Simulation summary

compound & space group & case & method & remark & energy of hydrolysis to HF [eV per H₂O] \\
\hline
PbThF6 & P321 & anion: F, start: crystal & r2SCAN & the crystal is unstable & 0.79 \\